First-principles data

Task: estimate the HSE06+D3 result for C₆H₁₀Br₂N₂Pt (space group P2₁/c, no. 14).
Answer: minimum first-shell coordination distance d_min of Br 2.429 angstrom and longest Br–X distance (X = first-shell neighbor) 2.523 angstrom